YAgPb2S4 in No. 10 by r²SCAN (remark: without LO-TO splitting) → highest phonon wavenumber at q = 0 (without LO–TO splitting) 283 cm^-1